Simulation summary

DFT (PBEsol) gives the Ta-Mn-Cu compound TaMnCu₆ in #123 a magnetic moment of 0.47 μ_B/atom.
DFT (PBEsol) predicts that Sr₂CoPt₃Si₄ (strontium cobalt platinum silicide) in #115 has a magnetic moment of 0.08 μ_B/atom.
LDA+U gives Mn6FeGaO2 in Fm-3m a magnetic moment of 2.73 μ_B/atom.
r2SCAN+SOC gives KPrS₂ (potassium praseodymium sulfide) in #166 a magnetic moment of 0.50 μ_B/atom.
DFT (LDA) gives the Co-Cu-Sn compound Co₄CuSn₅ in #123 a magnetic moment of 0.17 μ_B/atom.
AM05 predicts that BaCoO₂ (barium cobalt oxide) in #67 has a magnetic moment of 0.00 μ_B/atom.
hybrid DFT (HSE06) gives RuTiZrPb₃O₉ in #38 a magnetic moment of 0.13 μ_B/atom.
B1WC predicts that Li₃CeSb₂ (lithium cerium antimonide) in #164 (+2.4% shear deformation between [112̄0] and [11̄00]) has a magnetic moment of 0.17 μ_B/atom.
PBEsol+SOC gives LaNd₂SnO (lanthanum neodymium tin oxide) in #123 (remark: doubtful: the cells may be in different spin or electronic states, so their differences needn't come from the stated change) a magnetic moment of 1.57 μ_B/atom.
BEEF-vdW predicts that MnFe3Co3Pt in Pmm2 (+1.6% biaxial strain in the (010) plane) has a magnetic moment of 2.11 μ_B/atom.
DFT (LDA) gives LiMgFeO₃ (lithium magnesium iron oxide) in #44 a magnetic moment of 0.00 μ_B/atom.
DFT (PBEsol) predicts that Rb2TiCl5 in P4/mmm has a magnetic moment of 0.12 μ_B/atom.
DFT (r2SCAN) gives MnTe₂ (manganese telluride) in #227 a magnetic moment of 1.03 μ_B/atom.
DFT (r2SCAN) gives TiCr₂AlC₂ (titanium chromium aluminum carbide) in #194 (under uniaxial strain of +1% in the [0001] direction) a magnetic moment of 0.46 μ_B/atom.
hybrid DFT (HSE06) gives CdMn3Se2Te2 in R3m (on the lattice of CdZn3Se2Te2) a magnetic moment of 1.88 μ_B/atom.
PBEsol+SOC gives UFeGa in P-62m a magnetic moment of 0.12 μ_B/atom.
DFT (LDA) gives Mo₂CoGe (molybdenum cobalt germanide) in #216 (fixed Fe₂CoGe cell) a magnetic moment of 0.00 μ_B/atom.
DFT (r2SCAN) predicts that CoCuP₂O₇ in #5 (external pressure of 8 GPa) (remark: doubtful: the run may have ended in a false, metastable or unconverged electronic or spin state) has a magnetic moment of 0.31 μ_B/atom.
WC predicts that the Er-Pd-Bi compound ErPdBi in #216 has a magnetic moment of 0.88 μ_B/atom.
DFT (PBEsol) predicts that the V-Pt compound VPt₇ in #225 (external pressure of 4 GPa) (remark: doubtful) has a magnetic moment of 0.14 μ_B/atom.
AM05+SOC gives the Au-Co-Sn compound Au₂CoSn in #123 a magnetic moment of 0.38 μ_B/atom.
MS0 gives V₃NiO₈ (vanadium nickel oxide) in #8 a magnetic moment of 0.25 μ_B/atom.
DFT (PBEsol) predicts that the Co-Ni-Cu compound Co₂NiCu₄ in #1 (fixed Co₂PtCu₄ cell) has a magnetic moment of 0.52 μ_B/atom.
LAK predicts that the Zr-Fe-Co compound ZrFeCo₄ in #216 has a magnetic moment of 1.50 μ_B/atom.